Simulation summary

formula & symmetry & case & experimental value & functional & result \\
\hline
Sr2ZrTiO6 & P4mm & - & - & PBEsol+U & calculated direct band gap 2.629 eV \\
21R-SiC & R3m & -0.8% biaxial strain in the (0001) plane & unstrained SiC (phase not stated): electron mass 0.6 m_e & PBE & electron effective mass 0.51 m_e \\
Mg$_2$STe & Cm & - & - & r2SCAN & V/N 27.6 A^3/atom \\
Cr2AlB2 & Cmmm & +1% biaxial strain in the (100) plane & - & PBEsol & V/N 9.4 A^3/atom \\
TiTaSi2 & R-3m & -1% biaxial strain in the (0001) plane & - & PBE & a 3.566 Å; c 18.15 Å; volumetric mass density 7.102 g/cm3; average nearest-neighbor distance 2.545 Å; shortest Ta–neighbor distance in the first coordination shell 2.575 Å; maximum first-shell Ta–neighbour separation r$_{max}$ 2.575 Å \\
MnS$_2$ & Pa$\bar{3}$ & -1.5% uniaxial strain along [111] & unstrained MnS2 (pyrite, Pa-3): ordered moment 5 μB (for Mn) & PBEsol & density of states within about 0.4 eV of the Fermi energy 0.636 states/eV per atom; DOS spin polarization near E$_F$ -94.46 %; maximum spin magnetic moment on a single atom 1.116 Bohr magnetons; strain energy 2.064 meV/atom; uniaxial stress σ (positive in tension) -3.081 GPa \\
L10 NiPt & - & - & - & r2SCAN & lowest optical phonon frequency at Γ (imaginary shown as negative) 176.9 1/cm \\
AuCrO2 & C2/m & - & - & PBEsol+U & total magnetic moment per atom 0.00 Bohr magnetons per atom \\